Within r2SCAN+rVV10, HfO2 (polar orthorhombic Pca2₁) doped with Gd on 6.25% of the cation sublattice and charge-balanced by vacancies on 1.56% of O sites ((111) film, in-plane biaxial strain +1%, a single quasi-random Hf30Gd2O63 configuration) is found to have an ECN of Gd of 6.4, a mean bond length at Gd sites of 2.300 Å, an ECN of Hf of 6.6, a mean bond length at Hf sites of 2.135 Å, an ECN of O of 3.4 and a mean bond length at O sites of 2.140 Å. A surface Ru atom (bonded to 6 Al and 4 Ru, and to O of the adsorbate; 0.1 Å above the adsorbate-free surface's top heavy atom) beside intact adsorbed iPrOH on bare RuAl(110) (coverage 1.00 per nm²) was studied in r2SCAN on r2SCAN+rVV10 geometries, where its initial-state Bader charge of Ru (no core hole) equals -1.53 e and its final-state partial charge on Ru from Bader analysis, including the charge of the core hole equals -1.38 e. Within harmonic transition-state theory on r2SCAN+rVV10//rev-vdW-DF2, the reaction C6H6* → cyclo[CCHCHCHCHCH]* + H* on Si-terminated tetragonal WSi2(112) (remark: the same calculation in rev-vdW-DF2 missed its lab check on barriers) is found to have a log10 k_fwd (s⁻¹) at 200 °C of 0.5, a log10 k_fwd (s⁻¹) at 300 °C of 3.0, a log10 k_fwd (s⁻¹) at 400 °C of 4.7, a log10(k_rev/s⁻¹) at 300 °C, per site at unit coverages of -2.4 and a log10 of the reactive sticking probability at 300 °C of -4.8. Within HSE06, Si on La's site next to interstitial H in hexagonal La2O3 (P-3m1) (in its lowest form at each charge) (remark: not checked against measurements) is found to have a (2+/0) transition level above the valence band of 3.55 eV, a ∂(ε(+2/0) − E_VBM)/∂P of -7 meV/GPa and a d(E_C − E_T)/dp, +2/0 level of 12 meV/GPa. Cu in place of one Co atom 3.8 Å below the Si-terminated CoSi2(111) surface was studied in RPBE on rescaled rev-vdW-DF2 geometries (remark: the same calculation in rev-vdW-DF2 missed its lab check on pure metals; the thin clean slab is slightly more stable with its upper planes slid), where its substitution energy of Cu for Co relative to solid Cu and ferromagnetic bulk Co equals 1.38 eV. Within HSE06, a substitutional fluorine atom in C (Fd-3m) (charge -1, spin 1, about C3v symmetry, nucleus: C with 4 C at 1.54 to 1.56 Å, 2.56 Å from the atom with the most spin, mean of 6 alike) is found to have a ¹³C hyperfine tensor eigenvalue with the smallest absolute value of 3.41 MHz, a middle principal component of the carbon-13 HFC tensor (ordered by magnitude) of 3.63 MHz, a principal ¹³C hyperfine coupling constant of largest magnitude of 5.47 MHz and a core contribution to A_iso(¹³C) of -0.40 MHz. Within r²SCAN, wurtzite AlN with B on 8.33% of the cation sites and Gd on 8.33% of the cation sites (stress-free, one quasi-random Al40B4Gd4N48 cell) (remark: not checked against measurements) is found to have a lattice parameter a of 3.146 Å and a cell parameter c of 4.966 Å. Oxygen-site sulfur in ordered Hf0.5Zr0.5O2 (P21) (ordered alloy structure, 2a position with a local environment of 2 Zr, 1 Hf and 1 O at distances averaging 2.21 Å, each μ fixed at its elemental reference value) was studied in rev-vdW-DF2 with HSE06 band edges (remark: not checked against measurements), where its defect formation enthalpy with the Fermi energy at midgap equals 4.97 eV and its favored charge state for the Fermi level at the gap center equals 0.00 e.